Simulation summary

compound	system	method	remark	result
a-Ga-Zn-O (cation ratio Ga:Zn = 1:1)	90 O atoms, defect-free, quenched sample 5	r²SCAN	such values missed their lab check; a learned potential made the glass	¹⁷O C_Q magnitude averaged over all sites 4.35 MHz; average absolute nuclear quadrupole coupling constant (C_Q) of ¹⁷O for the 63 sites with 3-fold metal coordination 4.93 MHz; average absolute nuclear quadrupole coupling constant (C_Q) of ¹⁷O for the 27 sites with 4-fold metal coordination 3.01 MHz
a-InGaZnO (In:Ga:Zn = 1:3:2)	In atom (neighbours O at 2.02, 2.15, 2.15 and 2.61 Å; nearest metal Ga at 2.94 Å; 2.02 Å from the defect) with the most spin in its sphere at an O vacancy with one H 2.4 Å away (charge 0; as H on metal; the missing O was bonded to 2 In, 1 Ga and 1 Zn; the metals nearest to the vacant site are In at 2.0 Å, In at 2.1 Å, Ga at 2.2 Å, Zn at 2.5 Å and Zn at 3.6 Å)	HSE06 on r²SCAN geometries	a learned potential made the glass; this form is never the stable one in HSE06	s-projected atomic spin population (PAW sphere) 0.164 electrons; p-orbital spin population in the atom's PAW sphere 0.089 electrons; n_d↑ − n_d↓ in the atom's PAW sphere 0.004 electrons
subsurface interstitial N under the Si-terminated hexagonal MoSi2(10-11) surface	the most weakly bound atom of an adsorbed layer of 9.8 N atoms/nm² (7 per cell), with the others left on the surface, most stable site up to 2.15 Å deep	rev-vdW-DF2	the layer reconstructs the surface, and other reconstructions may be lower; a whole plane shifted sideways, so it may depend on the slab's size	vibrational wavenumber of N in the frozen host (lowest of its three modes) 381 cm-1; intermediate frequency among the three frozen-host vibrational modes of the nitrogen atom 571 cm-1; largest of the three nitrogen vibration frequencies in the rigid-lattice approximation 694 cm-1
gas-phase abstraction Ru(C6H6)(chd) + Br → Ru(cyclo[CH2CHCHCHCHCH])(C6H6) + HBr	chd: 1,3-cyclohexadiene	r²SCAN-D4//ωB97X-D3(BJ)	the same calculation in ωB97M-V missed its lab check on transition metals' reaction enthalpies	ΔH_r(T = 298 K) -21.1 kJ mol⁻¹
H-passivated 4H-SiC(0001) with single-bilayer steps	band of the Si-H stretch of SiH bonded to three C (one mode per cell) at the reacting site before the step H* + H* → H2(g) (at an atom of a step's edge and the lower terrace's nearest (C-H and Si-H); with very narrow terraces), 2.6 nm² cell	r²SCAN+rVV10	not checked against measurements	infrared band strength per cell for out-of-plane polarisation 12 km/mol
Al(CH3)3 adsorbed on Al/Ru-terminated RuAl(110)	-	rev-vdW-DF2	-	zero-point energy change on adsorption (ΔZPE) 0.05 eV; adsorbate net charge from Bader charge analysis 0.26 e; adsorbate-induced work function change, one adsorbate per 1.01 nm² -0.43 eV; top harmonic vibrational frequency of the adsorbed species 3041 cm-1
Q³ α-cristobalite SiO2(101) surface (4.9 SiOH nm⁻²)	band of the bend of OH bonded to Hf (2 modes per cell) at the reacting site before the step Hf-O-H* + Hf(NMe2)4 → Hf-O-Hf(NMe2)3* + HNMe2 (earlier: HfCl4 binds at O-H and loses Cl as HCl, then H2O replaces the grafted group's Cl with OH, releasing HCl (three times)), 1.6 nm² cell	r²SCAN+rVV10	less sure, as it couples to atoms that were held	share of the assigned vibration in the band 58 %
a-InGaZnO (In:Ga:Zn = 1:2:1)	O atom (bonded to 1 In and 2 Ga; 3.04 Å from the defect) at interstitial H (charge -1; as H on metal; nearest metals Ga at 1.7 Å, In at 2.1 Å, Zn at 3.5 Å, Ga at 3.6 Å and Ga at 3.8 Å)	r²SCAN	not checked against measurements; a learned potential made the glass; usually not the lowest form at this charge; includes a lasting rearrangement of the glass; without the cell's charged background, about 0.2 eV higher per unit of positive charge; with the core hole its sign may differ	initial-state ΔBE(O 1s) vs. the O mean in the defect-free film 0.26 eV; initial-state O 1s core-level binding energy shift relative to the same atom in the defect-free structure 0.04 eV
a-InGaZnO (In:Ga:Zn = 2:1:3)	O atom (bonded to 2 Ga and 2 Zn; 3.20 Å from the defect) at interstitial H (charge +1; as a hydroxyl; nearest metals Zn at 2.3 Å, Zn at 2.5 Å, Zn at 2.5 Å, Zn at 2.6 Å and Ga at 2.8 Å)	LAK on r²SCAN geometries	such values missed their lab check; a learned potential made the glass; the sign means little, as η is near 1	¹⁷O quadrupole coupling constant (C_Q) -2.84 MHz
surface formed by adsorbing 21.3 F per nm² on clean NiSi(010) (Miller indices in the Pnma cell whose shortest axis is b)	1.13 nm² cell	r²SCAN+rVV10	a rebuilt layer, which a real surface needn't reach; the starting surface has a lower form	mean Bader charge per added fluorine atom bonded to 1 Si -0.86 e; d_F-Si (avg.), added F bound to 1 Si 1.583 angstrom
a-InGaZnO (In:Ga:Zn = 4:1:1)	O atom (bonded to 1 In and 3 Ga; 3.61 Å from the defect) at interstitial H (charge +1; as a hydroxyl; nearest metals Zn at 2.4 Å, Ga at 2.5 Å, In at 2.6 Å, In at 2.8 Å and In at 2.9 Å)	HSE06 on r²SCAN geometries	such values missed their lab check; a learned potential made the glass	¹⁷O quadrupole coupling constant (C_Q) -3.40 MHz
a-In-Zn-O (cation ratio In:Zn = 1:5)	O atom (bonded to 2 In and 2 Zn; 3.10 Å from the defect) at an O vacancy (charge +2; the missing O was bonded to 2 In and 2 Zn; nearest metals In at 2.4 Å, In at 2.5 Å, Zn at 2.6 Å, Zn at 2.6 Å and Zn at 3.4 Å)	r²SCAN	such values missed their lab check; a learned potential made the glass	¹⁷O quadrupole coupling constant (C_Q) 2.66 MHz; EFG asymmetry parameter η 0.04
beta-silicon nitride	B_Si-Ti_Si pair, charge 0, spin 1/2, about Cs symmetry, nucleus: Si with 4 N at 1.70 to 1.78 Å, 1.78 Å from the atom with the most spin	r²SCAN on HSE06 geometries	the isotropic part lacks core polarization	isotropic HFCC of ²⁹Si 23.5 MHz; A_dip(²⁹Si) (A∥ = A_iso + 2A_dip) 0.35 MHz
hafnon (hafnium silicate)	Si_Hf-V_O pair, charge -1, C1 symmetry, atom: the defect's Si, with 3 O as neighbours	r²SCAN	-	single-atom spring constant k_max along the stiffest direction with all other atoms clamped 21.4 eV/Å²; intermediate principal value of the onsite force-constant tensor Φ_ii (all other atoms clamped) 18.5 eV/Å²; on-site force constant along the softest direction (all other atoms fixed) 13.5 eV/Å²
amorphous La2O3	reaction La-O + NH3 → La-NH2 + H-O of one molecule with one La-O bond, at one 2.36 Å bond picked as typical, with the attacked La bonded to 6 O, and the leaving O to 4 La at angles of 100°, 120° and 133° to the bond, with the molecule beside it, before it reacts	r²SCAN+rVV10	a learned potential made the glass; other bonds change too	d(La–O) between the attacked and leaving atoms 2.38 angstrom; La···N separation of the attacked centre and the guest molecule's N 4.07 angstrom; distance between the N of the molecule and the transferred H 1.02 angstrom; r(leaving O···transferred H) 2.50 angstrom
distorted form of the adsorbate-free c-TaN(100) surface	C atom (bonded to 2 H and C, and to Ta of the surface; one of 2 alike) of intact adsorbed C2H4, coverage 0.65 per nm²	RPBE ΔSCF on r²SCAN+rVV10 geometries	its lab check passed, but had no case like this; the thin slab distorts; the surface is metastable, as it has a lower form; the slab is probably too thin, so it may be 0.4 eV off	C 1s binding energy (referenced to the Fermi level, calibrated to one measured line) 283.21 eV